DFT results

When Ni2AlSi in P21, no. 4 is calculated with r2SCAN, the K0 is 191 GPa.